Compound & System & Theory & Remark & Isotropic hyperfine parameter a for In-115 [MHz] & Smallest-magnitude principal value of the ¹¹⁵In hyperfine tensor [MHz] & Middle eigenvalue of the In-115 hyperfine matrix (ordered by magnitude) [MHz] & Strongest principal hyperfine coupling to the indium-115 nucleus [MHz] \\
\hline
reduced-density amorphous InGaZnO$_{4}$ (ρ = 4.75 g cm⁻³) & In atom (neighbours O at 1.98, 2.03, 2.09 and 2.21 Å; nearest metal Zn at 2.91 Å; 2.33 Å from the defect) at an O vacancy (charge +1; the missing O was bonded to 2 In and 1 Ga; nearest metals Ga at 1.7 Å, In at 2.0 Å, In at 2.3 Å, Ga at 3.3 Å and Zn at 3.8 Å) & HSE06 on r²SCAN geometries & not checked against measurements; a learned potential made the glass; this method's Ga and In couplings were 30 to 70% too small in two measured radicals; the isotropic part lacks core polarization; this form is never the stable one in HSE06 & 88.0 & 79.0 & 83.0 & 102 \\